Computed values

HSE predicts that the oxygen vacancy after addition of 2 H in the near-interface region of Al2O3 (amorphous) on In2O3(001) (bixbyite) (0.1 Å into the amorphous Al2O3 from interface 1) (remark: one site in one model; a metastable level; this method missed its lab check) has a charge-transition level (+1/0) above the valence band edge of bixbyite In2O3 of 1.14 eV.